First-principles data

W3MoSe2Te6 (P-6m2), neutral Te-on-Se antisite, 36-atom cell
functional: HSE
theoretical maximum gap around the Fermi energy: 0.885 eV
theoretical highest occupied to lowest unoccupied eigenvalue gap: 0.885 eV

ScAl2N3 (I-4m2), Fe substituting for Al, 1 in 10
functional: HSE
theoretical maximum gap around the Fermi energy: 2.915 eV
theoretical highest occupied to lowest unoccupied eigenvalue gap: 2.915 eV
total spin moment per cell: 5 μ_B
largest local magnetic moment (spin contribution): 3.858 μ_B